Calculated properties

Task: estimate the rev-vdW-DF2 result for adsorbed Mo(HBr)(NH)Br<sub>2</sub> on β-phase Mo<sub>2</sub>N(001) with a mixed Mo–N termination (remark: some starts fell apart, so it may be short-lived).
Answer: d_Mo–N of the adsorbed species 2.02 angstrom and d_N–H of the adsorbed species 1.03 angstrom